Simulation summary

Calculations on a surface Ta atom (bonded to 5 N, and to F of the adsorbate; 0.7 Å below the adsorbate-free surface's top heavy atom; one of 3 alike) beside intact adsorbed SiF4 on distorted, bare (100) slab of cubic TaN (adsorption density 0.65 nm⁻²) with r2SCAN ΔSCF on r2SCAN+rVV10 geometries (remark: its lab check passed, but had no case like this; the thin slab distorts; the surface is metastable, as it has a lower form; partly dissociated, with a bond stretched by over 18%; the slab is probably too thin, so it may be 0.4 eV off) yield a core-level Ta 4f7/2 binding-energy shift (relative to the substrate's own line) of 0.04 eV, an initial-state part of the Ta 4f7/2 shift (relative to the substrate's own line) of -0.13 eV and a final-state (screening) part of the Ta 4f7/2 shift (relative to the substrate's own line) of 0.17 eV.